Crystal  System  Method  Remark  Segregation energy from a substitutional site in bulk RuAl (negative if bound) [eV]
Cu on a Ru site at the metastable structure of the coincident-site interface of RuAl(110) with α-quartz SiO2(0001) (O termination)  solute on an Ru site 0.7 Å from the interface, one per 1.26 nm², 10:6 cell match, 0° rotation, SiO2 strain 1.1% and -1%  r2SCAN  not checked against measurements; an idealized interface, with no sites tried inside the SiO2; the partner has distorted; the clean interface may be only metastable; the host has moments that may be an artifact; the interface was relaxed in a higher electronic state  -0.25